First-principles data

[r²SCAN+rVV10] Ir2WO7 [P21/c]: cell volume per atom = 11 Å³ per atom